| compound | system | method | remark | d_Cl–Si of the adsorbed species [angstrom] | d_Si–H of the adsorbed species [angstrom] |
|---|---|---|---|---|---|
| SiH2Cl2 adsorbed on Si-terminated TaSi2(10-12) precovered with 7.9 Br per nm² | 1.53 nm² cell | rev-vdW-DF2 | the surface itself rearranges; an adsorbed state may be short-lived; it may split as it lands; the layer has a lower arrangement that the search missed; may include a further rebuilding of the surface | 2.06 | 1.48 |